DFT results

## CaZnSn (space group P63/mmc)
r2SCAN results
mean Bader charge (Ca): 1.41 e
mean Bader charge (Zn): -0.23 e
mean Bader charge (Sn): -1.18 e

## Mg2FeIrO6 (space group R3)
r2SCAN+U results
mean Bader charge (Mg): 1.76 e
mean Bader charge (Fe): 1.92 e
mean Bader charge (Ir): 2.02 e
mean Bader charge (O): -1.24 e

## CuAu2Zn (space group P4/mmm)
r2SCAN results
mean Bader charge (Cu): 0.34 e
mean Bader charge (Au): -0.49 e
mean Bader charge (Zn): 0.63 e

## HfZr2Ni4Ge4 (space group Immm)
r2SCAN results
mean Bader charge (Hf): 1.59 e
mean Bader charge (Zr): 1.62 e
mean Bader charge (Ni): -0.42 e
mean Bader charge (Ge): -0.79 e

## C14H15N5S (space group P-1)
r2SCAN+rVV10 results
mean Bader charge (C): 0.22 e
mean Bader charge (H): 0.05 e
mean Bader charge (N): -0.82 e
mean Bader charge (S): 0.23 e

## kieserite-type ZnSeO4·H2O
r2SCAN results
mean Bader charge (Zn): 1.46 e
mean Bader charge (H): 0.65 e
mean Bader charge (Se): 3.00 e
mean Bader charge (O): -1.15 e

## RbNa2TlI4 (space group P2/m)
r2SCAN+rVV10 results
mean Bader charge (Rb): 0.81 e
mean Bader charge (Na): 0.87 e
mean Bader charge (Tl): 0.59 e
mean Bader charge (I): -0.79 e

## ordered K1.5Na0.5BeF4 (space group P-3m1)
r2SCAN results
mean Bader charge (K): 0.90 e
mean Bader charge (Na): 0.90 e
mean Bader charge (Be): 1.78 e
mean Bader charge (F): -0.90 e

## Ti5WGa4 (space group P4/mmm)
r2SCAN results
mean Bader charge (Ti): 1.07 e
mean Bader charge (W): -1.27 e
mean Bader charge (Ga): -1.02 e

## ScNi6As4 (space group P-6m2)
r2SCAN results
mean Bader charge (Sc): 1.60 e
mean Bader charge (Ni): 0.08 e
mean Bader charge (As): -0.51 e

## Ca3LaMn4O12 (space group Pm)
r2SCAN+U results
mean Bader charge (Ca): 1.61 e
mean Bader charge (La): 2.15 e
mean Bader charge (Mn): 1.96 e
mean Bader charge (O): -1.24 e

## GeSeCl2 (space group Pnna)
r2SCAN+rVV10 results
mean Bader charge (Ge): 1.47 e
mean Bader charge (Se): -0.45 e
mean Bader charge (Cl): -0.51 e

## La3In7 (space group Cmmm)
r2SCAN results
mean Bader charge (La): 1.18 e
mean Bader charge (In): -0.50 e

## ScAuIn2 (space group I4/mmm)
r2SCAN results
mean Bader charge (Sc): 1.51 e
mean Bader charge (Au): -1.11 e
mean Bader charge (In): -0.20 e

## CaMoSbO6 (space group C2/c)
r2SCAN+U results
mean Bader charge (Ca): 1.68 e
mean Bader charge (Mo): 2.68 e
mean Bader charge (Sb): 3.04 e
mean Bader charge (O): -1.23 e

## Li2CuCl3 (space group Imm2)
r2SCAN results
mean Bader charge (Li): 0.90 e
mean Bader charge (Cu): 0.64 e
mean Bader charge (Cl): -0.81 e

## SrMnHfN3 (space group P21/m)
r2SCAN results
mean Bader charge (Sr): 1.49 e
mean Bader charge (Mn): 1.26 e
mean Bader charge (Hf): 2.36 e
mean Bader charge (N): -1.70 e

## La5Co2Ga (space group I4/mcm)
r2SCAN results
mean Bader charge (La): 0.91 e
mean Bader charge (Co): -1.42 e
mean Bader charge (Ga): -1.69 e

## C14H18O2 (space group P-1)
r2SCAN+rVV10 results
mean Bader charge (C): 0.09 e
mean Bader charge (H): 0.06 e
mean Bader charge (O): -1.20 e

## RbSb2(C2O4)F5 (space group P212121)
r2SCAN results
mean Bader charge (Rb): 0.93 e
mean Bader charge (Sb): 2.19 e
mean Bader charge (C): 1.76 e
mean Bader charge (O): -1.24 e
mean Bader charge (F): -0.77 e

## SrNi2Pt3 (space group P6/mmm)
r2SCAN results
mean Bader charge (Sr): 1.44 e
mean Bader charge (Ni): 0.20 e
mean Bader charge (Pt): -0.61 e

## ordered LiMg0.5Hg0.5F4 (space group Cmmm)
r2SCAN results
mean Bader charge (Li): 0.92 e
mean Bader charge (Mg): 1.79 e
mean Bader charge (Hg): 1.79 e
mean Bader charge (F): -0.68 e

## thiospinel NiCo2S4
r2SCAN results
mean Bader charge (Ni): 0.55 e
mean Bader charge (Co): 0.76 e
mean Bader charge (S): -0.52 e

## LaTi2Co2 (space group I4/mmm)
r2SCAN results
mean Bader charge (La): 1.19 e
mean Bader charge (Ti): 1.04 e
mean Bader charge (Co): -1.63 e